When BaRuP [P4/nmm] is calculated with PBEsol, the formation energy is -0.91 eV/atom.
When CaPt$_{3}$B [P$\bar{6}$m2] is calculated with OFR2 (remark: doubtful: it includes the strain energy of another functional's geometry), the formation energy is -0.75 eV/atom.
Experiment gives Nb2N (phase not stated) a formation enthalpy of -252.7 kJ/mol (298 K). We ran r²SCAN+SOC on Nb$_{2}$N [Pnnm] and found that its formation energy is -1.02 eV/atom.
We ran PET-MAD-S 1.6 (machine-learned potential) on YSc$_{2}$InN [P4/mmm] and found that its formation energy is -1.25 eV/atom.
We ran LDA on BeCd$_{2}$O$_{3}$ [Imm2] (remark: doubtful: it includes the strain energy of another functional's geometry) and found that its formation energy is -1.73 eV/atom.
When MgNbGa$_{2}$ [P4/mmm] is calculated with r2SCAN, the formation energy is -0.21 eV/atom.
When HfNbTi2N2 [Pm] is calculated with WC (remark: doubtful: it includes the strain energy of another functional's geometry), the formation energy is -1.29 eV/atom.
When Ag$_{2}$Pt$_{5}$ [I4/mmm] is calculated with N12, the formation energy is 0.00 eV/atom.
In experiments on BaO (cubic, Fm-3m), the formation enthalpy is -548.1 kJ/mol (298 K). We ran HSE06 on B8 BaO (remark: doubtful: it includes the strain energy of another functional's geometry) and found that its formation energy is -2.59 eV/atom.
When Ti4RuCu [P4/mmm] is calculated with r2SCAN, the formation energy is -0.33 eV/atom.
We ran r²SCAN+D3(BJ)-ATM on ScSb$_{3}$Se$_{4}$Te$_{2}$ [Pm] and found that its formation energy is -0.58 eV/atom.
We ran LDA on BaAlSb2O8 [P-3m1] and found that its formation energy is -1.98 eV/atom.
We ran PBEsol on SrCuAgSiSSe3 [P1] and found that its formation energy is -0.77 eV/atom.
When AgCu2PSe4 [I-42m] is calculated with HSE06, the formation energy is -0.26 eV/atom.
When MgTaRh$_{2}$ [P4/mmm] is calculated with HSE06 (remark: doubtful: it relaxed to a cell whose proportions differ from the given one's by over 8%), the formation energy is -0.74 eV/atom.
We ran HSE06 on Ca$_{4}$GaSb [P4/mmm] (remark: doubtful: it includes the strain energy of another functional's geometry) and found that its formation energy is -0.65 eV/atom.